First-principles data

Within r2SCAN meta-GGA, La3As2Te in No. 164 is found to have an unscreened plasma frequency of 3.0 eV, a root-mean-square Fermi velocity of 0.62 ×10⁶ m/s, a N_↑(EF) + N_↓(EF) of 0.28 per eV per atom, an EPC constant λ of 0.16, a transport EPC parameter of 0.20 and a phonon energy ħω where cumulative λtr(ω) reaches λtr/2 of 15 meV. Within r2SCAN meta-GGA, AlVO4 in I-4 (remark: signs depend on the cell's orientation) is found to have an ionic contribution to the clamped EO tensor element r51 of -0.67 pm/V, an ionic contribution to the clamped EO tensor element r13 of -0.42 pm/V, an ionic contribution to the clamped EO tensor element r41 of 0.20 pm/V and an ionic contribution to the clamped EO tensor element r63 of 0.21 pm/V. Within r2SCAN meta-GGA, Cd3BeS4 in P-43m is found to have a vibrational frequency with the highest IR intensity of 454 1/cm, an intensity of the strongest infrared line of 1820 km/mol, an infrared intensity sum of 3094 km/mol and a highest infrared-active longitudinal optical mode frequency of 492 1/cm. Within r2SCAN meta-GGA, Cu2ZnSiTeS3 in No. 8 (at a temperature of 600 K) is found to have a phonon frequency below which 50% of the heat is carried for a grain size of 100 nm of 43 1/cm and a phonon frequency below which 90% of the heat is carried for a grain size of 100 nm of 78 1/cm.